| compound | system | functional | remark | core-level C 1s binding energy (from the vacuum level of the adsorbate-free surface, calibrated to one measured line) [eV] |
|---|---|---|---|---|
| (101) surface of α-cristobalite SiO₂ with a single-silanol density of 4.9 nm⁻² | C atom (in C6H14O3V; bonded to 3 H and C; one of 4 alike) of the adsorbed product of the step O-H* + VO(OiPr)3 → O-VO(OiPr)2* + iPrOH, adsorption density 0.61 nm⁻² | PBEsol ΔSCF on r2SCAN+rVV10 geometries | its lab check passed, but had no case like this; the product may have lower forms | 290.50 |